Computed values

adsorbed NH on bare Rh(111), molecularly adsorbed at 1.01 per nm² by r2SCAN+rVV10 -> shortest adsorbate–surface N–Rh distance 1.96 Å, largest Δd(N-H) on adsorption -0.021 Å